{"compound": "Al2InN3", "space_group": "Cmc21", "system": "+1.5% biaxial strain in the (001) plane", "method": "MACE-MPA-0 (machine-learned potential)", "atomic volume [A^3/atom]": 12.4}
{"compound": "ScAl3O6", "space_group": "Cm", "system": "-0.5% biaxial strain in the (100) plane", "method": "CHGNet 0.3.0+D3(BJ) (machine-learned potential)", "atomic volume [A^3/atom]": 9.6}
{"compound": "Ta3NbC4", "space_group": "Pmmm", "method": "DFT-PBEsol", "atomic volume [A^3/atom]": 10.9}
{"compound": "Ag5BiS4 (silver bismuth sulfide)", "space_group": "Cmc2_1", "method": "MACE-MPA-0 (machine-learned potential)", "atomic volume [A^3/atom]": 22.7}
{"compound": "Pb2ZrTiO6", "space_group": "P4mm", "system": "+1.2% biaxial strain in the (001) plane", "method": "CHGNet 0.3.0 (machine-learned potential)", "remark": "doubtful: it relaxed to a cell whose proportions differ from the given one's by over 8%", "atomic volume [A^3/atom]": 14.6}
{"compound": "SnSi3", "space_group": "Fmm2", "method": "DFT (LDA)", "atomic volume [A^3/atom]": 23.8}
{"compound": "YScSi2O7", "space_group": "C2", "system": "C2 ordering, 100% unlike pairs", "method": "MACE-MPA-0 (machine-learned potential)", "atomic volume [A^3/atom]": 12.5}
{"compound": "La2GaScO6", "space_group": "P4/mmm", "system": "at 5 GPa", "method": "MACE-MPA-0 (machine-learned potential)", "atomic volume [A^3/atom]": 12.4}
{"compound": "K2AuTlI6 (potassium gold thallium iodide)", "space_group": "P4/mmm", "method": "SevenNet-0 (machine-learned potential)", "atomic volume [A^3/atom]": 44.6}
{"compound": "AuCr2CoO4", "space_group": "C2/m", "method": "DFT-PBE", "atomic volume [A^3/atom]": 11.6}
{"compound": "Sc4InGaN6", "space_group": "C2/m", "system": "-3% biaxial strain in the (001) plane", "method": "DFT-PBE", "atomic volume [A^3/atom]": 11.1}
{"compound": "Ho8Nd4Mn5Bi intermetallic", "space_group": "Immm", "method": "DFT-PBE", "atomic volume [A^3/atom]": 26.1}